crystal	system	functional	remark	E_f [eV]
spinel tricobalt tetroxide	neutral V_O, 28-atom cell, O-rich	AM05	doubtful: it includes the strain energy of another functional's geometry	3.5